DFT results

With transition-state theory on ωB97M-V//r2SCAN+rVV10, we obtain for tetrakis(dimethylamido)zirconium adsorbed on amorphous SiO₂ with 4.1 OH per 100 Å² of surface (1.45 nm² supercell, gas pressure 10 Pa) (remark: not checked against measurements; one patch of a glass that a learned potential made; the slab has a lower form) a log10 of the equilibrium fractional coverage by the intact molecule, ignoring reactions (250 °C) of -5.5.